## diamond cubic Si, chlorine on a lattice site, charge +2, spin 1/2, about C2v symmetry, nucleus: Si with 3 Si at 2.31 to 2.32 Å, with the most spin, mean of 2 alike
DD-PBE0 on HSE06 geometries results
remark: the isotropic part lacks core polarization
isotropic hyperfine interaction with the ²⁹Si nucleus: -36.3 MHz
A_dip(²⁹Si) (A∥ = A_iso + 2A_dip): -24.8 MHz